Calculated properties

K₂SiAs₂ (Ibam), temperature: 50 | r²SCAN | κ_L,c(50 K) from DFT (r2SCAN) + phonon BTE 19.18 W/m-K
Cs₂HfS₃ (Cmcm), temperature: 50 | r²SCAN+rVV10 | κ_L,c(50 K) from DFT (r2SCAN) + phonon BTE 4.28 W/m-K